Calculated properties

Within RPBE on r²SCAN geometries, Re substituting for Nb in NbAl3 [I4/mmm] (element-rich limits at μi = μi(pure element) or where a vacancy formation energy reaches zero, other compounds neglected) (remark: not checked against measurements) is found to have a solution energy of Re under Nb-rich conditions, relative to bulk Re of 1.24 eV and a solution energy of Re under Al-rich conditions, relative to bulk Re of -0.43 eV.

Interstitial Os in Ti5Si3 [P63/mcm] was studied in r²SCAN (remark: not checked against measurements; a lower, disordered structure isn't counted), where its Os defect formation energy (reference: elemental bulk Os) equals 1.80 eV.

Within r²SCAN+rVV10, one NH3 molecule in TiSi2O6 glass (lowest-energy interstitial site of one cell, centre 2.28 Å from the nearest pristine host atom, shortest contact with the host N···Si 1.95 Å) (remark: not checked against measurements; a learned potential made the glass) is found to have an energy of solution from the gas phase (negative if energetically favourable) of -1.10 eV and a zero-point vibrational energy (ZPVE) correction to the solution energy of 0.18 eV.

Within r²SCAN, Nb substituting for Ta in Ta5N6 [P6_3/mcm] (lowest-energy inequivalent site) (remark: not checked against measurements; the ideal crystal is unstable in this method) is found to have a heat of solution of niobium (references: bulk Nb and bulk Ta) of -0.09 eV.

Within r²SCAN, Hf substituting for Si in NiSi2 [Fm-3m] (remark: not checked against measurements) is found to have a heat of solution of hafnium (references: bulk Hf and bulk Si) of 0.15 eV.

Pt at an interstitial site in ZrB2 [P6/mmm] was studied in r²SCAN (remark: not checked against measurements; may not be converged with the cell's size; it pushes an atom of B off its site), where its Pt defect formation energy (reference: elemental bulk Pt) equals 7.09 eV.

B at an interstitial site in TiSi2 [Cmcm] (B in its ground-state site, adjacent to 3 Si and 2 Ti, alpha-rhombohedral boron as the reference state) was studied in PBEsol on rescaled r²SCAN geometries (remark: not checked against measurements), where its solution energy E_sol excluding zero-point energy equals 2.29 eV.

Be substituting for Al in TiAlN2 [I4_1/amd] (ordered phase of the alloy) was studied in r²SCAN (remark: not checked against measurements), where its heat of solution of beryllium (references: bulk Be and bulk Al) equals 0.88 eV.